Calculated properties

2H-WSe2 [P63/mmc], Re on W's site; HSE06 hybrid DFT; zero phonon line (hole capture at charge 0) 1.02 eV; relaxation energy (hole capture at charge 0) 0.27 eV; mean phonon energy (hole capture at charge 0) 17 meV; lower bound on the Huang Rhys factor (hole capture at charge 0) 15.9; classical barrier to nonradiative capture (hole capture at charge 0) 0.52 eV; emission peak if radiative (hole capture at charge 0) 0.75 eV
interstitial hydrogen near the interface between amorphous Al2O3 and the underlying amorphous SiO2, within amorphous SiO2, 3.5 Å off interface 2, attached to 1 O in charge state q = +1, to 2 Al in charge state q = -1, electron chemical potential at the VBM of a-Al2O3, H2 molecules as reference; HSE06 hybrid DFT (remark: one site in one model; not checked against measurements); formation energy (charge 0) 2.28 eV